Formula; Space group; System; Method; Substitution energy [eV]
La₇Pt₂Te₂; #44; Zr(La) defect (3-fold site), site fraction 1/21; MACE-MPA-0 (machine-learned potential); 1.46